Computed values

Formula & Method & Remark & Thermochemical threshold at 0 K [eV] \\
\hline
the gas-phase dissociative ionization e⁻ + SnMe(SiH3) → SnMe⁺ + SiH3 + 2 e⁻ & ωB97M-V//ωB97X-D3(BJ) & not checked against measurements & 8.92 \\